Simulation summary

| Compound | Symmetry | Case | Method | Remark | Result |
|---|---|---|---|---|---|
| transition state of the gas-phase silylation Cu(acac)2 + SiH4 → Cu(SiH3)(acac) + Hacac | - | doublet path; Hacac: acetylacetone (enol), acac: acetylacetonate | ωB97X-D3(BJ) | - | d(H–O) of the forming bond 1.29 Å; Mayer bond order between the bond-forming H and O atoms 0.34 |
| orthorhombic (Pca2_1) Hf<sub>0.5</sub>Zr<sub>0.5</sub>O<sub>2</sub>(001) ferroelectric capacitor with W(110) electrodes at zero bias | - | 8 cation planes thick, ordered alloy, bcc W strained to fit the film, abrupt single-domain model, polarization counted from cubic fluorite, with 1/2 N added for each outermost cation at its top interface | PBEsol on r2SCAN+rVV10 geometries | not checked against measurements; such voltages were far off in lab checks, mostly with the wrong sign | built-in potential difference at zero D field (electron SBH, top minus bottom) 0.06 V |
| gaseous BCl3(OH2)⁻ | - | doublet, in loosely held pieces, anion of: aquatrichloroboron | ωB97X-D3(BJ) | - | shortest boron–chlorine distance 1.863 Å; r(B-O) 1.415 Å |
| the aqueous cleavage of the Si-N bond of Si(NH2)(OH)2-NHSiH3 (a cluster model of silicon nitride) by F⁻ | - | 3 further explicit waters, etchant at 1 mol/L, associative path | PBE0-D3(BJ)/SMD//B3LYP-D4 | this method missed its lab check; the change with temperature is unreliable; ωB97M-V's Si-N barriers are far below those from measured etch rates | log10 of the Eyring rate constant per bond (s⁻¹) at 80 °C and 1 M etchant 1.3 |
| phosphosilicate glass with one P to eight Si (modelled as Si32P4O74) | - | one CO2 molecule, at one cell's bottleneck, in a ring of 12 Si and 12 O atoms, centred 2.03 Å from the nearest atom of the undisturbed glass, closest contact C to O 2.42 Å | r2SCAN+rVV10 | the glass is a bond-switching model | jump distance 3.9 Å; maximum net displacement of a glass atom in the jump over the barrier 0.4 Å; energy barrier for that single jump from its higher-energy side at coarser settings 0.10 eV; activation energy for that single hop out of the deeper well (coarser computational settings) 1.02 eV |
| solid LaF<sub>3</sub> | P-3c1 | etch reaction LaF3(s) + 2 iPrOH(g) → LaF(OiPr)2(g) + 2 HF(g) | ωB97M-V//r2SCAN+rVV10 | only r2SCAN+rVV10 has a lab check's verdict | ΔE<sub>rxn</sub> per atom removed (overall reaction) 6.00 eV |
| O interstitial in an amorphous Al<sub>2</sub>O<sub>3</sub> stack between TaN(001) electrodes with 4.8 nm⁻² excess O | - | 2.0 Å from the electrode's outer plane at interface 2, 8.0×10¹³ per cm² | r2SCAN meta-GGA | one site in one model; the defect moves or rebonds away from this site | Bader charge transfer from defect to electrode, in electrons gained by the electrode -0.77; shortest bond length of the O atom, to Ta 1.77 Å; atoms-in-molecules (AIM) net charge on the oxygen atom -1.19 e |
| amorphous InGaZnO<sub>4</sub> | - | O atom (bonded to 2 In, 1 Ga and 1 Zn at 1.96 to 2.23 Å), defect-free, quenched sample 2 | HSE06 on r2SCAN geometries | such values missed their lab check; a learned potential made the glass | ¹⁷O NMR quadrupolar coupling parameter C_Q 2.31 MHz |
| Si<sub>44</sub>N<sub>62</sub>H<sub>26</sub> supercell representing amorphous SiN:H with 20 at% H | - | one NH3 molecule, at one cell's lowest site, centred 2.24 Å from the nearest atom of the undisturbed glass, closest contact N to Si 1.83 Å | r2SCAN+rVV10 | not checked against measurements; the glass is a bond-switching model; bonds of the glass change; for the intact gas, which may also react with the glass | ΔE<sub>sol</sub> (free gas → dissolved state, negative if exothermic) -1.18 eV; change in zero-point energy on dissolution 0.16 eV |
| CN* dissociation to C* and N* on the Rh(111) surface in the presence of preadsorbed nitrogen (6.0 atoms/nm²) | - | 1.01 nm² cell | optB88-vdW//rev-vdW-DF2 | the same calculation in rev-vdW-DF2 missed its lab check on clean surfaces' barriers; the layer rearranges into a lower form than its reference; the layer has a lower arrangement that the search missed | reverse activation barrier from the separately adsorbed products 1.59 eV |
| Hf<sub>0.5</sub>Zr<sub>0.5</sub>O<sub>2</sub>:Ti (Pca2₁, Ti on 6.25% of cation sites) | - | (001) film at -1% biaxial strain, one quasi-random Hf15Zr15Ti2O64 cell | r2SCAN+rVV10 | - | cell volume per cation 32.75 Å^3; average polar distortion amplitude per anion, measured from the fluorite positions 0.295 Å; half the trace of the in-plane stress tensor (tensile positive) -4.7 GPa |
| gas-phase ion-pair formation e⁻ + AlMe2(SH) → AlMe(SH)⁺ + CH3⁻ + e⁻ | - | - | ωB97M-V//ωB97X-D3(BJ) | not checked against measurements | thermodynamic threshold energy at 0 K 10.11 eV |
| non-crystalline Ga-Zn oxide of metal composition Ga:Zn = 1:2 | - | Zn atom (bonded to 4 O; 2.36 Å from the defect) at an O vacancy (charge +2; the missing O was bonded to 4 Zn; nearest metals Zn at 2.1 Å, Zn at 2.4 Å, Zn at 2.5 Å, Zn at 2.9 Å and Ga at 3.0 Å) | HSE06 on r2SCAN geometries | such values missed their lab check; a learned potential made the glass; includes a lasting rearrangement of the glass | nuclear quadrupole coupling constant C_Q of ⁶⁷Zn 24.8 MHz |
| an O vacancy in a stack of monoclinic HfO2(001) between TaC(001) electrodes | - | 4.7 Å from the electrode's outer plane at interface 2, in the monoclinic HfO2, at a site bonded to 3 Hf, 7.5×10¹³ per cm² | r2SCAN meta-GGA | one site in one model; the charge is unsure | q at E<sub>F</sub> of the electrode 1 e |
| Si_ad on Ni/Si-terminated L1_2-Ni<sub>3</sub>Si(100) | - | top atoms shifted to the lowest form found in the cut's own cell | DFT (PBEsol) | not checked against measurements; may include the magnetism of the slab's underside; uses lower magnetic states in which it wasn't relaxed | effective formation energy (stoichiometric bulk reference, 300 °C) 1.54 eV |
| reaction SiH<sub>4</sub>* + F* → SiH<sub>3</sub>* + HF* on Si-terminated NbSi<sub>2</sub>(10-12) | - | - | r2SCAN+rVV10//rev-vdW-DF2 | the same calculation in rev-vdW-DF2 missed its lab check | reaction barrier referenced to the separately adsorbed reactants 1.75 eV |